Compound & Space group & Method & Theoretical E$_{g}$ [eV] \\
\hline
Fr$_{2}$KGdAt$_{6}$ & Fm$\bar{3}$m & HSE06 & 3.54 \\